Calculated properties

Compound  Symmetry  Case  Theory  Remark  Result
the gas-phase reaction SnF2(OH)2 → SnF(OH)2 + F  -  -  a collision-limit estimate on ωB97M(2)//PBE0-D3(BJ)  not checked against measurements  upper-bound log10 k(p→∞) at 200 °C, with k in s⁻¹ -34.0; upper-bound log10 k(p→∞) at 300 °C, with k in s⁻¹ -25.1; upper-bound log10 k(p→∞) at 400 °C, with k in s⁻¹ -18.8
OsLu3  Pnma  r²SCAN geometry, c < a < b setting  HSE06  -  Sharvin conductance per unit area through the (001) plane 0.201 ×10¹⁵ S/m²; Sharvin conductance per unit area through the (100) plane 0.188 ×10¹⁵ S/m²; Sharvin conductance per unit area through the (010) plane 0.248 ×10¹⁵ S/m²; Sharvin conductance per unit area through the (110) plane 0.210 ×10¹⁵ S/m²; Sharvin conductance per unit area through the (101) plane 0.200 ×10¹⁵ S/m²; Sharvin conductance per unit area through the (011) plane 0.211 ×10¹⁵ S/m²
decomposition of adsorbed Ru(cyclo[CCHCHCHCH]) to an adsorbed ruthenium atom and adsorbed cyclo[CCHCHCHCH] on the aluminum-terminated (100) surface of RuAl  -  -  rev-vdW-DF2  this method puts whole depositions too far uphill  reaction energy with each species adsorbed separately 0.87 eV
Ruddlesden-Popper form of Sr2TiO4  -  (001) epitaxial film at a biaxial misfit strain of -0.5%, I4/mmm phase  PBEsol  not checked against measurements  lowest Γ-point optical phonon frequency (28-atom cell, no LO-TO splitting) 71 cm⁻¹; ω_max(Γ) (optical modes, 28-atom cell, no LO-TO splitting) 829 cm⁻¹
gas-phase dissociation GeH2Et⁻ → GeHEt⁻ + H  -  -  ωB97M-V//ωB97X-D3(BJ)  not checked against measurements  E_diss at 0 K 3.03 eV
methylated amorphous SiO2 with 2.8 Si-CH3/nm² and 1.4 OH/nm² (model of SiOCH)  -  bis(ethylcyclopentadienyl)ruthenium adsorbed on a full inhibitor layer of benzoic acid (bound by PhCOOH + OH* → C7H5O2* + H2O; 0.7 per nm²), simulation cell cross-section 1.45 nm²  rev-vdW-DF2//r2SCAN+rVV10  not checked against measurements; one patch of a glass that a learned potential made; the slab may have a lower form  E_ads of the molecule (negative = bound) -0.75 eV
L12 Al3Sc Σ5 (210)[001] symmetric tilt boundary with Cl replacing Sc  -  solute concentration per unit boundary area: 0.89 nm⁻²  r²SCAN  -  smallest distance between an chlorine atom and any aluminum atom 2.48 Å; smallest distance between an chlorine atom and any scandium atom 2.84 Å; solute-induced expansion normal to the boundary (relative to the clean boundary) -0.05 Å
wurtzite AlN  P63mc  Si on Al's site next to a vacancy of Al, in its lowest form at each charge  r²SCAN  not checked against measurements  P_min (q = -1, E_F at VBM), lowest principal value of the elastic dipole tensor P_ij (P > 0 for expansion) -6.3 eV; middle principal elastic dipole moment at charge -1, Fermi level at VBM (sign convention: positive expands the crystal) 2.5 eV; most positive principal value of the elastic dipole tensor for charge state -1, Fermi level pinned at the VBM (positive for an expansive defect) 7.4 eV
low-density amorphous structure of InGaZnO4 at 5.53 grams per cubic centimetre  -  nearest metal to an H on metal at an O vacancy holding two H (charge 0)  r2SCAN ΔSCF  not checked against measurements; a learned potential made the glass; some sites include a lasting rearrangement of the glass  average Ga 2p chemical shift at 6 gallium sites from the mean gallium binding energy in the defect-free film -0.05 eV; lowest Ga 2p binding energy shift among 6 Ga sites with respect to the Ga average in the defect-free film -0.40 eV; Ga 2p chemical shift with respect to the average Ga 2p binding energy in the defect-free film, highest of 6 sites where that atom is gallium 0.45 eV; 1-standard-deviation spread of the Ga 2p XPS chemical shift over the 6 sites at which that atom is gallium 0.28 eV; average Zn 2p chemical shift at 4 zinc sites from the mean zinc binding energy in the defect-free film 0.13 eV; lowest Zn 2p binding energy shift among 4 Zn sites with respect to the Zn average in the defect-free film -0.10 eV
reaction Si2* → 2 Si* on Si-terminated tetragonal WSi2(112)  -  -  harmonic transition-state theory on rev-vdW-DF2  this method missed its lab check on barriers; the saddle has no imaginary mode on a rigid slab; the surface itself rearranges  log10 of the reverse rate constant in s⁻¹ at 300 °C, per site at unit coverages 12.0
Ir  Fm-3m  pair formed by an off-center O_Ir substitutional defect and an interstitial N atom, 108-atom host supercell, solutes separated by 2.36 Å, no host atom adjacent to both, 3 iridium atoms around N and 3 around O  r²SCAN  -  change in relaxation volume upon pair formation -4.3 Å3; maximum host-atom displacement 0.15 Å; QTAIM atomic charge q(N) -0.69 e; closest N-Ir contact 1.96 Å; QTAIM atomic charge q(O) -0.78 e; closest O-Ir contact 1.98 Å
two-atom system of uncharged As and Kr in free space  -  spin treatment: unrestricted, state: lowest found  scalar-relativistic r2SCAN  -  number of excess majority-spin electrons at a distance of 1.3 Å 1; number of excess majority-spin electrons at a distance of 1.4 Å 1; number of excess majority-spin electrons at a distance of 1.5 Å 1; number of excess majority-spin electrons at a distance of 1.6 Å 1; number of excess majority-spin electrons at a distance of 1.8 Å 1; number of excess majority-spin electrons at a distance of 2 Å 1
Mg in place of Al at the 180° domain wall on (10-10) in wurtzite AlN  -  the zigzag inversion boundary IDB*, charge -1, one defect per 93 Å² of wall  r2SCAN+rVV10  not checked against measurements; uncorrected for its images' field, which can attract the wall  defect binding energy at the domain wall, where positive values favour binding 0.083 eV; unsigned energy difference of the defect between the two domains 0.000 eV
one F atom replacing one O atom in amorphous In-Ga-Zn oxide (In:Ga:Zn atomic ratio 2:1:2)  -  charge -1, as a fluoride ion, with two electrons trapped near it, with F bonded to Zn at 2.17 Å, In at 2.23 Å, In at 2.37 Å  r²SCAN  a learned potential made the glass; in a larger cell the conduction band may take its electrons  highest defect-mode frequency in the harmonic, fixed-host approximation 293 cm⁻¹; Bader partial charge on that fluorine -0.80 e
Rh(PF3)4* dissociation into Rh(PF3)3* and PF3* on Rh(111)  -  -  rev-vdW-DF2  this method missed its lab check  activation barrier relative to the adsorbed reactant 0.10 eV
2×1-reconstructed Si(001) with rebonded SB steps, otherwise H-terminated  -  reaction SbCl3(g) → SbCl2* + Cl* (dissociative adsorption) at two neighbouring rebonded atoms at a step's foot (bare Si and bare Si), periodic surface cell, 4.73 nm²  r2SCAN+rVV10  -  Sb-Si internuclear distance across the new bond in the optimized product structure 2.64 Å; Cl-Si internuclear distance across the new bond in the optimized product structure 2.10 Å